We ran HSE06 hybrid DFT on PbGeSe$_2$ (P4/nmm) and found that its calculated band gap is 0.70 eV.

When Zn$_2$TiSe$_2$S$_2$ (Fmm2) is calculated with HSE06 hybrid DFT, the calculated band gap is 1.89 eV.

When ordered Mg$_{0.25}$Cd$_{0.25}$Hg$_{0.25}$Zn$_{0.25}$Te (Pm) is calculated with GLLB-SC, the calculated band gap is 1.42 eV.

We ran HSE06@PBE on RbNaS (P4/nmm) (-1% uniaxial strain along [001]) and found that its calculated band gap is 3.48 eV.

We ran evGW0@r2SCAN on SrCaAgAs (F-43m) (remark: doubtful: the gap is so narrow that the bands may be crossed or inverted) and found that its calculated band gap is 0.11 eV.

We ran optB88-vdW on CuInGe (F$\bar{4}$3m) (on the lattice of LiInGe) and found that its calculated band gap is 0.00 eV.

When Au$_2$AgGa (P4/mmm) is calculated with r2SCAN+rVV10, the calculated band gap is 0.00 eV.

We ran HSEsol on Ag$_2$NiCu (P4/mmm) and found that its calculated band gap is 0.00 eV.